## MoGaO4 (I41md), (110) surface, 6.9 Å film
HSE03 results
remark: doubtful: this k-mesh is coarse for a metal
electron affinity (EA): 5.1 eV

## In$_{3}$GaP$_{4}$ (R3m, No. 160), neutral missing gallium atom (site 1 of 2), 48-atom cell, μ$_{i}$ = μ$_{i}$(pure element)
r2SCAN results
remark: doubtful: it includes the strain energy of another functional's geometry
formation energy E$_{f}$: 4.7 eV

## NbPt3 (I4/mmm), neutral Pt vacancy (site 1 of 2), 36-atom cell
r2SCAN+SOC results
DOS within ~0.4 eV of E$_{F}$: 0.525 states/eV per atom

## β-W, copper at a substitutional site (12-fold site), 1 in every 32 substituted
HSE06 results
DOS within ~0.4 eV of E$_{F}$: 0.329 states/eV per atom

## Ba$_{5}$In$_{2}$Sn (Fmmm, No. 69), tin-site arsenic, 1 in every 4 substituted
r2SCAN results
DOS within ~0.4 eV of E$_{F}$: 0.938 states/eV per atom

## Mg$_{3}$BN$_{3}$ (P4/mmm, No. 123)
r2SCAN results
length of lattice vector a: 3.085 angstrom
lattice parameter c: 7.841 angstrom

## MgBeZnTe$_{3}$ (P3m1, No. 156), (11$\bar{2}$0) surface plane, 4.2 Å thin film
r2SCAN+D3(BJ) results
electron affinity (EA): 3.3 eV

## Nb$_{3}$Si$_{2}$ (P4/mbm, No. 127), niobium-site strontium (6-fold site), 1 in every 18 substituted
r2SCAN results
substitution energy E$_{sub}$: 3.3 eV